* Cu(111) (Fm-3m) contact to YCuS2(001) (Pnma): r2SCAN+rVV10 with HSE06 band edges (remark: this method failed a lab check: a barrier's change between two metals on one substrate) electron barrier 0.538 eV, hole barrier 2.11 eV